Simulation summary

transition-state theory on optB88-vdW//r²SCAN+rVV10 (no better than guessing on published processes) predicts that the initial uptake of methoxo(methyl)bis(methylcyclopentadienyl)hafnium after the inhibitor bis(dimethylamino)dimethylsilane (100 Pa; a full layer wherever it stays) on bare W(110) vs. amorphous Si3N4 (4.3 nm⁻² NH2, 4.3 nm⁻² NH) (gas-phase precursor at a pressure of 10 Pa) (remark: r2SCAN+rVV10 missed its lab check on sticking probabilities; first steps on ideal surfaces, not a film's selectivity; one patch of a glass that a learned potential made; the slab has a lower form; this approach missed its lab check on selectivity; uptake on W(110) may be too high) has an orders of magnitude by which uptake on W(110) is faster than on Si3N4 at 150 °C of -4.8, an orders of magnitude by which uptake on W(110) is faster than on Si3N4 at 250 °C of -3.8 and an orders of magnitude by which uptake on W(110) is faster than on Si3N4 at 350 °C of -3.0.